Computed values

HISS predicts that interstitial O (O_i) in o-HfO2 (Pca2_1, no. 29) (total magnetization (μB): 0 for q = +2, 1 for q = +1, metastable minimum for q = +1) (remark: a lower electronic state was found; one charge is never the lowest (negative U); such values missed their lab check) has a vertical PL energy, conduction band electron captured by the defect at q = +2 of 0.38 eV and a vertical valence-band-to-defect transition energy, initial charge +2 of 6.59 eV.